At the r2SCAN ΔSCF level, an In atom (neighbours O at 2.05, 2.09, 2.36 and 2.43 Å; H at 1.69 Å; nearest metal Ga at 3.12 Å; 1.69 Å from the defect) at an O vacancy holding two H (charge 0; as two H on metals; the missing O was bonded to 2 In and 1 Ga; nearest metals In at 2.0 Å, Ga at 2.0 Å, In at 2.9 Å, Ga at 3.6 Å and Ga at 3.9 Å) in amorphous InGaZnO4 (remark: not checked against measurements; a learned potential made the glass; includes a lasting rearrangement of the glass) shows a ΔBE(In 3d) relative to the In mean in the defect-free film of -0.22 eV. According to DLPNO-CCSD(T)/CBS//B3LYP-D4 plus ωB97M-V/SMD solvation, the aqueous cleavage of the Si-H bond of Si(OH)F2-H by HF (3 further explicit waters, etchant at 1 mol/L, associative path) (remark: this method missed its lab check) has a reactant-complex free energy at 25 °C, referenced to the free reactants of 22.8 kJ mol⁻¹, a ΔG at 25 °C from the separated reactants to the first transition state (Si–F bond formation with hydrogen transfer) of 36.8 kJ mol⁻¹, a Gibbs free energy of the intermediate (adduct) relative to the separated reactants at 25 °C of 20.8 kJ mol⁻¹, a TS2 free energy referenced to the infinitely separated reactants (Si–H bond rupture and 2-fold H transfer, 25 °C) of 69.3 kJ mol⁻¹ and a G(product complex) − G(separated reactants) at 25 °C of -60.2 kJ mol⁻¹. According to ωB97M-V/SMD//B3LYP-D4, the first intermediate in the aqueous cleavage of the Al-O bond of [Al(OH)3-OSi(OH)3]⁻ (a cluster model of a silicate of Al) by HF with H3O⁺ (3 further explicit waters, etchant at 1 mol/L, its parts already together, a path on which the metal first binds the new group; at this point: with the bond whole and a new group other than water on the metal) has a WBI(Al–O_leaving) of 0.59, a partial charge on the central Al from IAO population analysis of 1.60 e, a leaving O atom charge (IAO) of -1.07 e and a Wiberg bond order (WBO) of the new aluminum–fluorine bond of 0.56. According to LAK on r2SCAN geometries, an O atom (of a hydroxyl; neighbours Zn at 1.99 Å (which has 4 O), Ga at 2.10 Å (5 O); H at 0.981 Å; 0.98 Å from the defect) at interstitial H (charge -1; as a hydroxyl; nearest metals Zn at 2.3 Å, Ga at 2.4 Å, Ga at 2.4 Å, In at 2.8 Å and In at 3.2 Å) in amorphous indium gallium zinc oxide with an atomic ratio of In:Ga:Zn = 1:3:2 (remark: such values missed their lab check; a learned potential made the glass; metals trap two of the electrons, and in HSE06 such forms are almost never as stable as charge +1; includes a lasting rearrangement of the glass) has a ¹⁷O quadrupolar coupling constant C_Q of -5.39 MHz and an EFG asymmetry parameter η of 0.67.